Simulation summary

Bi3 Sb1 Y4 (space group P2/c), arsenic-for-bismuth substitution (site 3 of 3), 1 in 12 by r2SCAN (remark: doubtful) → density of states within about 0.4 eV of the Fermi energy 0.113 states/eV per atom
Ag1 Ga1 Te2 (space group R3m), (11-20) facet, 4.4 Å film by rMS-RPBEl (remark: doubtful: it includes the strain energy of another functional's geometry) → surface energy σ 0.04 J/m²
RuRhPt2Al4 (space group P4mm), (110) surface, 8.7 Å film by r2SCAN → electron work function 4.83 eV
Ag1 Al1 S2 (space group P3m1), zirconium-for-silver substitution, 1 in 9 by SOGGA (remark: doubtful: the moment doesn't fit the electron count, so bands are partly filled on this k-mesh) → total magnetic moment per cell 2.564 Bohr magnetons, max. atomic spin moment m_s 0.857 Bohr magnetons
Cr1 Cu2 S8 Ti3 (space group R-3m), tellurium-for-sulfur substitution (next to 1 Cu and 3 Ti), 1 in 16 by r2SCAN (remark: not the ground state; doubtful: the cells may be in different spin or electronic states, so their differences needn't come from the stated change) → electron spin polarization in an energy window around E_F 9.99 %, total magnetic moment per cell 6.096 Bohr magnetons
K2ZrF6 (space group C2/c), (110) surface, 11.3 Å film by HISS → calculated band-gap energy 9.02 eV
Fe3 Ga1 Si2 (space group P6/mmm) by r2SCAN → length of lattice vector a 4.898 angstrom, cell parameter along the c axis 3.876 angstrom
PtS2Cl2 (space group C2/m) by LDA → m_e* 0.97 m_0
Nb5WMo4 (space group P4/mmm) by r2SCAN+SOC (remark: doubtful) → density of states within about 0.2 eV of the Fermi energy 0.634 states/eV per atom
Ni1 Pt9 Si5 (space group I-4m2), neutral hydrogen at an interstitial site, 30-atom cell, from the pure elements by PBEsol → formation energy 1.10 eV
hexagonal ZrO (space group P-62m) by HISS → density of states within about 0.4 eV of the Fermi energy 0.018 states/eV per atom
O8 Sr3 V2 (space group R-3m) by LDA → m_e* 1.80 m_0
Ba1 Sb1 Tl1 (space group P6_3mc) by HSE06 → calculated band-gap energy 1.11 eV
Ca1 N1 Rh1 Si1 (space group P4/nmm), (100) facet, 3.9 Å film by PBEsol → surface energy σ 1.40 J/m²
MgCo2B2 (space group I4/mmm), (100) surface, 5.1 Å film by r2SCAN → surface energy σ 2.75 J/m²
Ca1 Nb1 O3 (space group R3c), sodium-for-calcium substitution, 1 in 6 by PBEsol → density of states within about 0.4 eV of the Fermi energy 0.281 states/eV per atom
Mo1 Nb3 Ta1 (space group P-1), vanadium-for-tantalum substitution, 1 in 6 by optB88-vdW → density of states within about 0.4 eV of the Fermi energy 1.128 states/eV per atom
Ca2 Ge4 Nb1 Pt3 (space group P-4m2) by HSE06 → density of states within about 0.4 eV of the Fermi energy 0.342 states/eV per atom
ordered Mg0.4Cd0.6S0.2Se0.8 (space group R3m) by r2SCAN → volume 27.1 Å³ per atom
Al1 In1 Se3 (space group Cmc2_1) by PET-OMAD-S+D3(BJ) (machine-learned potential) → volume 24.1 Å³ per atom
PdAuBi6 (space group R-3) by PBEsol → density of states within about 0.2 eV of the Fermi energy 0.511 states/eV per atom, Voigt–Reuss–Hill shear modulus 12.74 GPa, VRH Young's modulus 35.98 GPa, C11 94.21 GPa, C12 66.84 GPa, C13 56.24 GPa
ordered W0.25Mo0.75STe (space group P-6m2), bromine-for-sulfur substitution (next to 3 Mo), 1 in 16 by r2SCAN+rVV10 → substitutional energy 1.08 eV
Pt4 S3 Se7 Ti1 (space group P3m1), phosphorus-for-sulfur substitution (site 1 of 3), 1 in 9 by BEEF-vdW (remark: doubtful: it includes the strain energy of another functional's geometry) → substitutional energy 0.47 eV
Cs2 Pb1 Sn2 Te4 (space group C2/m) by PBEsol → formation energy per atom -0.58 eV per atom